Within r²SCAN, a W substitutional on Ga (W_Ga) in D019 Mn3Ga in P63/mmc (1 out of 6) (remark: not the ground state; doubtful) is found to have a substitution energy of 1.4 eV.
Li2PdZnO4 in P2/m was studied in HSEsol (remark: doubtful), where its orientationally averaged effective hole mass (harmonic average) equals 1.153 m_e.
A sheet of SnFBr in P21/m (1 layer) was studied in HSEsol, where its E_vac − E_CBM equals 2.6 eV.
A neutral O interstitial in SrH4O2I2 in C2/m (27-atom cell) was studied in HSE06, where its calculated widest band gap in the vicinity of the Fermi level equals 4.183 eV and its calculated occupied-unoccupied gap equals 4.183 eV.